Calculated properties

compound	symmetry	case	theory	remark	result
protolysis reaction WBr5(g) + HN(CH3)2(g) → W(N(CH3)2)Br4(g) + HBr(g)	-	-	PW6B95-D3(BJ)//ωB97X-D3(BJ)	the same calculation in ωB97M-V missed its lab check on activation energies; strong spin-orbit coupling is left out	Δ‡H at 298 K (doublet PES, referenced to separated reactants) 20.6 kJ/mol
sphalerite (ZnS)	-	point defect Au$_{\mathrm{Zn}}$, charge -1, atom: Zn with 4 S at 2.28 to 2.35 Å, 3.8 Å from the defect	HSE06 ΔSCF on r2SCAN geometries	such values missed their lab check, which had only other elements	Zn 2p core-level shift relative to the perfect crystal -0.50 eV
Mo(110)-(2×1) with 0.5 ML of O in threefold hollow sites	-	C atom (bonded to 3 H and Al; one of 2 alike) of intact adsorbed AlMe2(OiPr), coverage 0.89 per nm²	r2SCAN ΔSCF on r2SCAN+rVV10 geometries	not checked against measurements; at best metastable, as a reacted form is lower	initial-state part of the C 1s shift (relative to C bonded to 3 H and Al in gaseous AlMe2(OiPr), after adding the adsorbate-free surface's work function) 0.34 eV
zincblende GaP	F$\bar{4}$3m	nearest-neighbor V$_{\mathrm{P}}$–H$_{\mathrm{i}}$ pair, charge -1, Cs symmetry, local vibrational mode: the 3rd highest of 3, a bend or wag of H across its bond to Ga	r2SCAN	less sure, as it changed much with one k-point	harmonic frequency ω 527 cm-1
gas-phase reaction MoH2Cp2 + SiCl(OSiH3)3 → MoHCp2Cl + SiH(OSiH3)3	-	second reactant: a molecular model of a chloride; surface modeled: silica	PW6B95-D3(BJ)//ωB97X-D3(BJ)	not checked against measurements	Δ‡H at 298 K (singlet PES, referenced to separated reactants) 122.5 kJ/mol
Si$_3$H$_8$(ads) → SiH$_3$SiHSiH$_3$(ads) + H(ads) on Mo$_3$Si(110) (Si termination, I precoverage 5.9 nm⁻²)	-	1.35 nm² cell	optB88-vdW//rev-vdW-DF2	the same calculation in rev-vdW-DF2 missed its lab check on clean surfaces' barriers; the layer rearranges into a higher form than its reference, and a lower one may exist; it binds differently on the clean surface	coverage-induced shift of the transition-state energy from its clean-surface value, both relative to the gas phase 2.24 eV
CF adsorbed on Ru(0001) precovered with 3.9 O per nm²	-	1.02 nm² cell	RPBE//rev-vdW-DF2	the same calculation in rev-vdW-DF2 missed its lab check on clean surfaces	ΔE$_f$ (vs. CH$_4$(g), HF(g), H$_2$(g)) 2.17 eV; adsorption energy relative to that on the clean surface (positive = destabilized) 0.60 eV
initially bare monoclinic ZrO2(-111), then modified (O replaced by 2 F: 3.0 per nm²)	-	recoil ejection of Zr from the surface, kick along the outward normal to the Zr atom, which has 4 Zr-O and 3 Zr-F bonds to the surface and lies 1.76 Å below the highest atom, 1.33 nm² cell at 0 K	HSE06 on r2SCAN geometries	not checked against measurements; the free atom's calculated spin isn't the real one's	E$_{removal}$ (neutral Zr to infinite separation, unrelaxed) 25.46 eV
the reaction SiH3Cl* → SiH3* + Cl* on Si-terminated PtSi(011) (axes b < a < c) precovered with 15.8 Si per nm²	-	1.58 nm² cell	harmonic transition-state theory on optB88-vdW//rev-vdW-DF2	the same calculation in rev-vdW-DF2 missed its lab check on clean surfaces' barriers; the surface itself rearranges; the layer rearranges into a lower form than its reference; the search may have missed a lower arrangement of the layer	common logarithm of the rate constant of the back reaction in s⁻¹ per site, at 300 °C and unit coverages -5.9
SiHN(CH$_3$)$_2$(a) → SiN(CH$_3$)$_2$(a) + H(a) on Ti$_5$Si$_3$(0001)-Si/Ti	-	-	RPBE//rev-vdW-DF2	the program warned about an electronic state; the barrier may be too low, as DFT didn't follow the whole path	reaction barrier measured from the adsorbed reactant 0.77 eV
O vacancy near the Al$_2$O$_3$/In-terminated InP(001) interface	-	1.1 Å into the amorphous Al2O3 from interface 1, the upper cation-terminated (001) face of InP against Al2O3, at a site bonded to 2 Al + 1 In	HSE06	one site in one model; a lower structure may be missing; this method missed its lab check; includes rebonding	trap energy E$_T$ − E$_v$ in InP band-edge reference, vertical transition +2 → +1 1.54 eV; Franck-Condon relaxation energy in charge state +1 after the vertical transition from +2 0.58 eV; trap energy E$_T$ − E$_v$ in InP band-edge reference, vertical transition +1 → +2 0.34 eV; Franck-Condon relaxation energy in charge state +2 after the vertical transition from +1 0.63 eV; ΔQ (+2/+1) 6.4 amu^½ Å
PtAl2	Fm-3m	Br trapped at a vacancy of Al, Br next to 4 Pt and 6 Al, including the vacancy's formation, Br taken from HBr with release of H2, removed Al referred to the pure element	r2SCAN	not checked against measurements	E$_{sol}$ (no ZPE) 3.11 eV; solution energy E$_{sol}$ including zero-point energy 3.10 eV
one F atom replacing one O atom in a-InGaZnO$_4$	-	-	HSE06 (relaxed in HSE06)	a learned potential made the glass; not checked against measurements; some of the neutral vacancies are shallow in r2SCAN, and may ionise in a larger cell	standard deviation over sites of the Fermi level, counted upwards from the conduction band minimum, at which the ion takes two electrons and parts into a neutral O vacancy and a distant ion (charge +1) 0.23 eV
elementary step RuCl2(CO)3* + AlCl2* → RuCl(CO)3* + AlCl3* on Al/Ru-terminated RuAl(110)	-	-	r2SCAN+rVV10//rev-vdW-DF2	this method puts whole depositions too far uphill; the slab's lower magnetic state isn't used	energy change of the surface reaction, each species adsorbed on its own -0.90 eV
amorphous ternary oxide containing indium and zinc in a mole ratio of 5 to 1	-	O atom (neighbours In at 2.14 Å (which has 5 O), In at 2.14 Å (6 O), In at 2.23 Å (6 O), In at 2.30 Å (6 O)), defect-free, quenched sample 6, 1 eV broadening, energy scale calibrated to ZnO's measured peak	r2SCAN with half a core hole	not checked against measurements; a learned potential made the glass	cross section at the 1st of 2 maxima in the O K-edge NEXAFS spectrum 1.21 Mb; O K-edge XAS peak cross-section (peak 2 of 2) 1.02 Mb
α-quartz SiO$_2$	P3$_2$21	nearest-neighbor Zr$_{\mathrm{Si}}$–V$_{\mathrm{O}}$ pair, net spin 0 μB at charge +2 and 1 μB at charge +1, in a metastable form at charge +1	HSE06	it has rearranged away from the named sites; one charge is never the lowest (negative U); an unsure charge correction; one vibration describes it poorly; such values missed their lab check	Huang–Rhys factor S for relaxation in charge state +2 from the geometry of charge state +1 40; effective vibrational quantum ħΩ at charge +2 along the generalized coordinate Q between charge states +2 and +1 25 meV; Huang–Rhys factor S for relaxation in charge state +1 from the geometry of charge state +2 67; effective vibrational quantum ħΩ at charge +1 along the generalized coordinate Q between charge states +2 and +1 24 meV; emission linewidth at 0 K for hole capture by the +1 charge state 0.48 eV
Ge4SeS3	P-1	Gd replacing Ge, ordered alloy, Wyckoff site 2i with 3 S neighbors at an average distance of 2.44 Å, chemical potentials of the pure elements	rev-vdW-DF2 with HSE06 band edges	not converged with the cell's size; the guest's 4f shell is frozen; not checked against measurements	ΔH$_f$ (E$_F$ = E$_{VBM}$ + E$_g$/2) -3.31 eV; ground-state defect charge for E$_F$ − E$_V$ = E$_g$/2 1 e
gas-phase Ir(acac)(CO)$_2$ + CH$_3$SH → Ir(CH$_3$S)(CO)$_2$ + Hacac	-	Hacac: acetylacetone (enol), acac: acetylacetonate	ωB97M-V//ωB97X-D3(BJ)	-	Eckart tunnelling correction κ for the highest-energy TS at 100 °C 1; Eckart tunnelling correction κ for the highest-energy TS at 200 °C 1; Eckart tunnelling correction κ for the highest-energy TS at 300 °C 1; Eckart tunnelling correction κ for the highest-energy TS at 400 °C 1
gaseous MoCl(CO)	-	name: carbonylchloromolybdenum	binary-encounter-Bethe (BEB) theory on G0W0 levels//ωB97X-D3(BJ)	not checked against measurements	electron-impact ionization rate constant (Maxwellian EEDF, T$_e$ = 2 eV) 6.2e-16 m³/s; electron-impact ionization rate constant (Maxwellian EEDF, T$_e$ = 3 eV) 4.2e-15 m³/s; electron-impact ionization rate constant (Maxwellian EEDF, T$_e$ = 5 eV) 2.3e-14 m³/s; electron-impact ionization rate constant (Maxwellian EEDF, T$_e$ = 10 eV) 1e-13 m³/s
MoH2Cp2 adsorbed on Mo/Si-terminated tetragonal MoSi2(110)	-	-	rev-vdW-DF2	this method missed its lab check	binding energy to the surface (negative if bound) -2.82 eV; formation energy E$_f$ with respect to solid molybdenum and gaseous CH$_4$ and H$_2$ 8.97 eV
transition state 2 of the Si(GeH$_3$)(OH)$_2$-GeH$_3$ + OH⁻ reaction in aqueous solution (Si–Ge scission, cluster model of SiGe)	-	1 further explicit water, etchant at 1 mol/L, associative path; at this point: Si-Ge breaks	B3LYP-D4/C-PCM	-	internuclear distance of the scissile Si–Ge bond to the leaving group 2.913 Å; imaginary frequency magnitude 66 cm-1
amorphous In-Ga-Zn-O (In:Ga:Zn = 1:2:1)	-	O atom (neighbours Ga at 1.85 Å (which has 4 O), Zn at 1.91 Å (4 O), In at 2.18 Å (6 O)), defect-free, quenched sample 8, 1 eV broadening, energy scale calibrated to ZnO's measured peak	LAK with a full core hole on r2SCAN geometries	such values missed their lab check; a learned potential made the glass	E$_{onset}$ (O K-edge, σ = 0.25 Mb) 532.03 eV; O K-edge XAS intensity-weighted average energy (IWAE, 528–548 eV) 538.13 eV; O K-edge XAS peak position (1st of 3 peaks) 534.5 eV; energy of the 2nd of 3 peaks in the O K-edge XANES 537.5 eV; position of the 3rd of 3 oxygen K-edge X-ray absorption peaks 541.0 eV
Al	Fm-3m	Ge on Al's site at the 1/2⟨110⟩ 60° dislocation, Burgers vector 1/2⟨110⟩, line along ⟨110⟩, glide plane (111), one defect per 8.5 Å of line	PBEsol	-	shortest bond length of Ge at the dislocation core 2.74 Å; Löwdin charge on Ge at the dislocation core -0.08 e; distance of the lowest-energy site from the dislocation core centre 3.2 Å; Voronoi excess volume of its most favourable core site before segregation 6.3 %
alpha-As$_2$Te$_3$	C2/m	point defect Pt$_{\mathrm{i}}$	DD-RSH-CAM	-	distance between Pt and its nearest neighbor As in the +3 charge state 2.46 Å; distance between Pt and its nearest neighbor As in the +2 charge state 2.45 Å; distance between Pt and its nearest neighbor As in the +1 charge state 2.45 Å; distance between Pt and its nearest neighbor As in the 0 charge state 2.45 Å